Calculated properties

Compound; Symmetry; System; Theory; Result; experiment
edgarbaileyite (Hg₆Si₂O₇); -; +2% isotropic strain within the (010) plane; MACE-MPA-0 (machine-learned potential); "strain energy per atom 6.525 meV/atom; mean biaxial stress (tension positive) 2.829 GPa"; -
2H-MoTe2; P63/mmc; -; HSE06@PBE; calculated band gap Eg 1.09 eV; band gap = 1.0 eV (indirect, bulk)